First-principles data

Crystal	Case	Theory	Remark	Ligand uptake energy (negative = exothermic) [eV]
a-HfF4	reaction HfBr2* + F* + SiBr4(g) → HfBr3* + SiFBr3(g) at a top Hf atom (originally bonded to 6 F), 1.39 nm² cell	ωB97M-V//r2SCAN+rVV10	not checked against measurements; a state may be metastable; one site of one small amorphous model	-0.09